With r2SCAN on HSE06 geometries, we obtain for Ga on Mg's site next to interstitial H in MgO (space group Fm-3m) (charge -1, spin 1/2, about C3v symmetry, nucleus: O with 6 Mg at 2.03 to 2.19 Å and 1 H at 2.09 Å, 3.7 Å from the atom with the most spin) (remark: this charge is never the stable one; in a test radical the isotropic part was over 25% off the all-electron value) an isotropic part of the ¹⁷O hyperfine tensor of -23.5 MHz and an anisotropic ¹⁷O hyperfine coupling constant b (A∥ = a + 2b) of -4.24 MHz.
Calculations on a nearest-neighbor Ta$_\text{Hf}$–V$_\text{O}$ pair in ordered Hf$_{0.5}$Zr$_{0.5}$O$_2$ (space group #7) (polar orthorhombic phase, Hf and Zr in alternate (001) planes, charge -2, spin 1/2, on the O site with 1 Hf and 2 Zr at a mean 2.11 Å, about C1 symmetry, nucleus: O with 2 Zr at 2.03 to 2.16 Å and 1 Hf at 2.09 Å, 3.61 Å from the atom with the most spin) with r2SCAN on HSE06 geometries (remark: in a test radical the isotropic part was over 25% off the all-electron value) yield an isotropic part of the ¹⁷O hyperfine tensor of -7.70 MHz and an anisotropic ¹⁷O hyperfine coupling constant b (A∥ = a + 2b) of -2.41 MHz.
With HSE, we obtain for a nearest-neighbor C$_\text{O}$–Sc$_\text{Zr}$ pair in monoclinic ZrO$_2$ (space group #14) (charge +1, spin 1, on the O site with 3 Zr at a mean 2.09 Å, about C1 symmetry, nucleus: O with 4 Zr at 2.12 to 2.33 Å, 2.59 Å from the atom with the most spin) an isotropic part of the ¹⁷O hyperfine tensor of -11.3 MHz, an anisotropic ¹⁷O hyperfine coupling constant b (A∥ = a + 2b) of -2.75 MHz, a nuclear quadrupole coupling constant of ¹⁷O of -0.95 MHz, an asymmetry parameter η of 0.47, a net spin within the atom's Voronoi cell of 0.039 electrons and a l = 0 projected spin population in the atom's PAW sphere of 0.003 electrons.
With r2SCAN on HSE06 geometries, we obtain for a nearest-neighbor Be$_\text{Ga}$–S$_\text{O}$ pair in beta-Ga$_2$O$_3$ (space group #12) (charge 0, spin 1/2, on the Ga site with 4 O at a mean 1.84 Å and the O site with 3 Ga at a mean 1.91 Å, about Cs symmetry, nucleus: O with 3 Ga at 1.84 to 1.93 Å, 3.07 Å from the atom with the most spin, mean of 2 alike) (remark: this charge is never the stable one; in a test radical the isotropic part was over 25% off the all-electron value) an isotropic part of the ¹⁷O hyperfine tensor of -6.32 MHz and an anisotropic ¹⁷O hyperfine coupling constant b (A∥ = a + 2b) of -3.34 MHz.
With HSE, we obtain for a nearest-neighbor F$_\text{O}$–Sc$_\text{Hf}$ pair in ferroelectric orthorhombic HfO$_2$ (charge +1, spin 1/2, on the O site with 3 Hf at a mean 2.10 Å, about C1 symmetry, nucleus: O with 3 Hf at 2.06 to 2.14 Å, 2.67 Å from the atom with the most spin) (remark: a lower, rearranged state exists; the electron may be partly the host's own) an isotropic part of the ¹⁷O hyperfine tensor of -5.58 MHz, an anisotropic ¹⁷O hyperfine coupling constant b (A∥ = a + 2b) of -6.95 MHz, a nuclear quadrupole coupling constant of ¹⁷O of 1.06 MHz, an asymmetry parameter η of 0.69, a net spin within the atom's Voronoi cell of 0.038 electrons and a l = 0 projected spin population in the atom's PAW sphere of 0.001 electrons.
With r2SCAN on HSE06 geometries, we obtain for a nearest-neighbor Ga$_\text{Al}$–O$_\text{i}$ pair in alpha-Al$_2$O$_3$ (space group #167) (charge +1, spin 1/2, about C1 symmetry, nucleus: O with 4 Al at 1.85 to 2.05 Å, 2.26 Å from the atom with the most spin) (remark: in a test radical the isotropic part was over 25% off the all-electron value) an isotropic part of the ¹⁷O hyperfine tensor of -31.5 MHz and an anisotropic ¹⁷O hyperfine coupling constant b (A∥ = a + 2b) of -23.1 MHz.
Calculations on the point defect Zn$_\text{Y}$ in cubic Y$_2$O$_3$ (charge +1, spin 1, on the Y site with 6 O at a mean 2.28 Å, about C2 symmetry, nucleus: O with 1 Zn at 2.00 Å and 3 Y at 2.29 to 2.33 Å, 3.02 Å from the atom with the most spin, mean of 2 alike) with r2SCAN on HSE06 geometries (remark: a lower, rearranged state exists; in a test radical the isotropic part was over 25% off the all-electron value) yield an isotropic part of the ¹⁷O hyperfine tensor of -2.16 MHz and an anisotropic ¹⁷O hyperfine coupling constant b (A∥ = a + 2b) of -2.72 MHz.
With PBEsol on HSE06 geometries, we obtain for the point defect Ag$_\text{Sn}$ in tetragonal rutile SnO$_2$ (charge -1, spin 1, about D2h symmetry, nucleus: O with 3 Sn at 2.04 to 2.08 Å, 4.69 Å from the atom with the most spin, mean of 2 alike) an isotropic part of the ¹⁷O hyperfine tensor of -9.88 MHz, an anisotropic ¹⁷O hyperfine coupling constant b (A∥ = a + 2b) of -1.67 MHz, a nuclear quadrupole coupling constant of ¹⁷O of 6.43 MHz and a net spin within the atom's Voronoi cell of 0.021 electrons.
With DD-PBE0 on HSE06 geometries, we obtain for the point defect Sc$_\text{Ge}$ in argutite (GeO$_2$) (charge 0, spin 1/2, about Cs symmetry, nucleus: O with 3 Ge at 1.87 to 1.92 Å, 2.55 Å from the atom with the most spin, mean of 2 alike) an isotropic part of the ¹⁷O hyperfine tensor of -3.37 MHz, an anisotropic ¹⁷O hyperfine coupling constant b (A∥ = a + 2b) of -6.39 MHz, a nuclear quadrupole coupling constant of ¹⁷O of 7.42 MHz and a net spin within the atom's Voronoi cell of 0.032 electrons.
Calculations on a nearest-neighbor Al$_\text{Si}$–Sn$_\text{Si}$ pair in α-quartz SiO$_2$ (space group #154) (charge 0, spin 1/2, about C1 symmetry, nucleus: O with 1 Si at 1.61 Å and 1 Al at 1.71 Å, 2.52 Å from the atom with the most spin) with DD-PBE0 on HSE06 geometries (remark: HSE06, which gave the structure, may spread the hole too far) yield an isotropic part of the ¹⁷O hyperfine tensor of -23.7 MHz, an anisotropic ¹⁷O hyperfine coupling constant b (A∥ = a + 2b) of -16.3 MHz, a nuclear quadrupole coupling constant of ¹⁷O of 2.34 MHz and a net spin within the atom's Voronoi cell of 0.089 electrons.
With HSE, we obtain for the point defect Sn$_\text{Hf}$ in HfSiO$_4$ (space group #141) (charge +1, spin 1/2, about C1 symmetry, nucleus: O with 1 Si at 1.66 Å and 1 Hf at 2.12 Å, with the most spin) an isotropic part of the ¹⁷O hyperfine tensor of -57.2 MHz, an anisotropic ¹⁷O hyperfine coupling constant b (A∥ = a + 2b) of -94.1 MHz, a nuclear quadrupole coupling constant of ¹⁷O of -9.97 MHz, an asymmetry parameter η of 0.77, a net spin within the atom's Voronoi cell of 0.589 electrons and a l = 0 projected spin population in the atom's PAW sphere of 0.011 electrons.
With r2SCAN on HSE06 geometries, we obtain for the point defect Cr$_\text{Ti}$ in antiferrodistortive TiSrO$_3$ (charge +1, spin 1/2, about C1 symmetry, nucleus: O with 1 Ti at 1.83 Å, 1 Cr at 2.11 Å and 3 Sr at 2.67 to 2.78 Å, 2.11 Å from the atom with the most spin) (remark: some of the distortion may be the host's own; in a test radical the isotropic part was over 25% off the all-electron value) an isotropic part of the ¹⁷O hyperfine tensor of -3.18 MHz and an anisotropic ¹⁷O hyperfine coupling constant b (A∥ = a + 2b) of -1.66 MHz.